Calculated properties

| crystal | space group | system | theory | remark | result |
|---|---|---|---|---|---|
| amorphous gallium zinc oxide with an atomic Ga:Zn ratio of 5:1 | - | O atom (neighbours Ga at 1.89 Å (which has 4 O), Ga at 1.92 Å (5 O), Ga at 1.94 Å (5 O)), defect-free, quenched sample 7, 1 eV broadening, energy scale calibrated to ZnO's measured peak | r²SCAN with half a core hole | not checked against measurements; a learned potential made the glass | cross section at the 1st of 3 maxima in the O K-edge NEXAFS spectrum 1.15 Mb; O K-edge XAS peak cross-section (peak 2 of 3) 1.03 Mb; oxygen K-edge X-ray absorption cross section at peak 3 of 3 0.54 Mb |
| alpha-quartz SiO2 | P3221 | Mg on Si's site next to S on O's site, charge +2, C1 symmetry, atom: the defect's S, with 2 O and 1 Si as neighbours | r2SCAN | - | on-site force constant along the stiffest axis (all other atoms fixed) 35.3 eV/Å²; self-force constant along the middle principal axis with the rest of the lattice frozen 30.3 eV/Å²; lowest eigenvalue of the single-atom Hessian (all other atoms frozen) 13.4 eV/Å² |
| monolayer α-In2Se3-type In2SSe2 whose planes run S, In, Se, In, Se from the bottom | - | the polar form is the one with its fourfold metal below, in a form with sixfold metals and the middle anion off-centre, on its own relaxed lattice | PBEsol | not checked against measurements | relative energy with respect to the polar structure -62.64 meV per 5-atom cell |
| zircon-type ZrSiO4 | - | complex of a nitrogen dopant on an oxygen site and an oxygen vacancy, charge 0, spin 1/2, about Cs symmetry, nucleus: Zr with 1 N at 2.11 Å and 7 O at 2.14 to 2.34 Å, 3.55 Å from the atom with the most spin | r²SCAN on HSE06 geometries | this charge is never the stable one | C_Q(⁹¹Zr) -31.5 MHz; Voronoi atomic spin population ρ 0.027 electrons |